Calculations on RbLi2As in R-3m with HSE06 hybrid DFT yield a computed direct gap E_g,dir of 1.023 eV.

Calculations on K2LaTlI6 in R3 with MVS yield a computed direct gap E_g,dir of 3.207 eV.

Calculations on Sc3AlN4 in I4/mmm with HSE12s yield a computed direct gap E_g,dir of 1.578 eV.

Calculations on La4Se3SCl4 in Pm (+2.4% biaxial strain in the (001) plane) with HSE06 hybrid DFT yield a computed direct gap E_g,dir of 2.223 eV.

With SCAN0, we obtain for Li2HfO3 in Cmmm a computed direct gap E_g,dir of 7.238 eV.

Calculations on CdYAsSe in R3m with DFT (PBEsol) yield a computed direct gap E_g,dir of 1.418 eV.

With HSE06 hybrid DFT, we obtain for Li2AgAuHfS4 in I222 a computed direct gap E_g,dir of 2.921 eV.

Calculations on LiBC4P4 in P-43m with HSE06 hybrid DFT yield a computed direct gap E_g,dir of 4.182 eV and a reciprocal of the direction-averaged inverse hole effective mass of 2.889 m_e.